N-type carriers in B2 CaO was studied in r2SCAN+SOC, where its Seebeck coefficient at 300 K (doping 1e+18 per cm³) equals -531 μV/K, its Seebeck coefficient at 300 K (doping 1e+19 per cm³) equals -334 μV/K, its Seebeck coefficient at 300 K (doping 1e+20 per cm³) equals -152 μV/K and its Seebeck coefficient at 300 K (doping 1e+21 per cm³) equals -43 μV/K.
Within r²SCAN, GdCuO3 (Pnma, #62) (at 300 K) is found to have a median speed (heat carriers along the best direction) of 2.4 km/s and a median lifetime (heat carriers along the best direction) of 14 ps.
CoAuS2 (P63/mmc, #194) was studied in HSE06+SOC, where its undoped conductivity over relaxation time (a, 600 K) equals 8.7e-05 ×10¹⁸ per Ω m s, its undoped conductivity over relaxation time (a, 900 K) equals 0.0075 ×10¹⁸ per Ω m s, its undoped conductivity over relaxation time (c, 600 K) equals 0.00015 ×10¹⁸ per Ω m s and its undoped conductivity over relaxation time (c, 900 K) equals 0.013 ×10¹⁸ per Ω m s.
Sc5Ge4 (Pnma) (at 300 K) was studied in r²SCAN, where its cubic forces at classical thermal displacements percent of harmonic equals 17, its four phonon percent of heat carrying phonons scattering equals 6 and its tunnelling percent of conductivity equals 13.
Ba4BiAsO (I4mm, #107) was studied in r2SCAN+rVV10, where its energy above hull equals 0.0 meV/atom, its cohesive energy equals 4.25 eV/atom, its density equals 5.74 g/cm³ and its formation energy with spin-orbit coupling equals -1.767 eV/atom.
ZnFeSn2O6 (P1, #1) was studied in r2SCAN+U and HSE06 (remark: signs depend on the cell's orientation), where its piezoelectric stress coefficient (e31) equals -0.29 C/m², its piezoelectric stress coefficient (e32) equals -0.42 C/m², its piezoelectric stress coefficient (e33) equals -0.39 C/m², its piezoelectric stress coefficient (e34) equals -0.01 C/m², its piezoelectric stress coefficient (e35) equals -0.24 C/m² and its piezoelectric stress coefficient (e36) equals -0.01 C/m².
Within r²SCAN, LaEr3S6 (P21/m) is found to have a rms displacement at 298 K (La, a) of 0.084 Å, a rms displacement at 298 K (La, b) of 0.075 Å, a rms displacement at 298 K (La, c) of 0.084 Å, a rms displacement at 298 K (Er, a) of 0.088 Å, a rms displacement at 298 K (Er, b) of 0.082 Å and a rms displacement at 298 K (Er, c) of 0.084 Å.
Within r2SCAN+rVV10, SnSb4Se7 (P-3m1, #164) (remark: may be too low, without LO-TO splitting) is found to have a highest phonon frequency of 207 cm-1.
AgScTiS4 (Imma, #74) was studied in r²SCAN, where its mean phonon frequency (Ag) equals 89 cm-1, its mean phonon frequency (Sc) equals 198 cm-1, its mean phonon frequency (Ti) equals 176 cm-1 and its mean phonon frequency (S) equals 246 cm-1.
Within r²SCAN, C40 TiSi2 is found to have a phonon energy below which half of the resistivity at 77 K lies of 27 meV.
Within r²SCAN, Al6C3N2 (R-3m, #166) (at 600 K) is found to have a cubic forces at classical thermal displacements percent of harmonic of 19, a four phonon percent of heat carrying phonons scattering of 7 and a tunnelling percent of conductivity of 4.
MgO (R-3m, #166) (at 600 K) was studied in r²SCAN, where its lattice thermal conductivity equals 9.9 W/(m K), its isotopically pure lattice thermal conductivity equals 10 W/(m K), its lattice thermal conductivity in 100 nm grains equals 8.8 W/(m K), its lattice thermal diffusivity equals 2.4 mm²/s, its isochoric heat capacity equals 4.08 MJ/(m³ K) and its heat capacity weighted anharmonic linewidth percent of frequency equals 2.7.
Within r²SCAN, LaIr2B2 (Fddd) (remark: without LO-TO splitting) is found to have a highest zone-center phonon frequency of 782 cm⁻¹.
BiIn3S6 (P21/m, #11) was studied in r2SCAN+rVV10 and r2SCAN, where its strongest Raman line equals 263 cm-1, its strongest Raman line percent of area equals 29, its strongest Raman line efficiency equals 5200 ×10⁻⁹ per cm per sr, its total Raman efficiency equals 18000 ×10⁻⁹ per cm per sr and its mean electronic permittivity equals 8.40.
Gd2GeO5 (Pnma, #62) (at 600 K) was studied in r²SCAN, where its cubic forces at classical thermal displacements percent of harmonic equals 21, its four phonon percent of heat carrying phonons scattering equals 7 and its tunnelling percent of conductivity equals 19.
Y2IrO6 (P42/mnm) was studied in r²SCAN, where its nearest neighbours (Ir–O) equals 1.93 Å and its nearest neighbours (Y–O) equals 2.22 Å.